Q: What does HSE06 give for Fe2 Mg1 Nb1 (space group Fm3̄m)?
A: The calculated band gap is 0.00 eV.

Q: What does HSE06 give for TiNiPt2Ga2 (space group Amm2)?
A: The calculated band gap is 0.00 eV.